DFT results

Task: estimate the optB86b-vdW result for Rh-site Mn (MnRh) in RhBiS₂ (R-3m, no. 166) (25% Mn-doped) (remark: doubtful).
Answer: total spin magnetic moment of the cell 3.639 Bohr magnetons

Task: estimate the rev-vdW-DF2 result for vanadium-site Ta (Ta(V)) in 2H-VS₂ (P6₃/mmc, no. 194) (site fraction 1/8).
Answer: substitution energy -0.32 eV

Q: What does DFT-HSE06 give for LaScAl₄ (F-43m, no. 216) (remark: doubtful: it includes the strain energy of another functional's geometry)?
A: The ΔE_f is -0.50 eV atom⁻¹.

Task: estimate the DFT-HSE06 result for the (010) surface of CsKC2 (Pnma) (11.7 Å film).
Answer: computed E_g 3.38 eV